[PBE+D3(BJ)] In4Te2SeS, 2D slab (remark: doubtful: it includes the strain energy of another functional's geometry): energy of mixing from In2TeSe and In2TeS as such sheets = -0.439 meV/atom